We ran DD-PBE0 on HSE06 geometries on Y on Ge's site next to Y on Ge's site in α-quartz GeO2 (space group P3121) (charge -1, spin 1/2, about C1 symmetry, nucleus: Ge with 5 O at 1.78 to 1.93 Å, 1.81 Å from the atom with the most spin) (remark: this charge is never the stable one) and found that its ⁷³Ge NQCC (eQV_zz/h) is 34.3 MHz and its integrated spin magnetization in the atom's Voronoi volume is -0.015 electrons.